Computed values

HSE06 + spin-orbit coupling run on PdSO3 (P21/m, monoclinic), mobile holes (h⁺) finished: highest power factor over relaxation time (300 K) = 11 ×10¹⁰ W/(m K² s), highest power factor over relaxation time (600 K) = 28 ×10¹⁰ W/(m K² s), highest power factor over relaxation time (900 K) = 40 ×10¹⁰ W/(m K² s)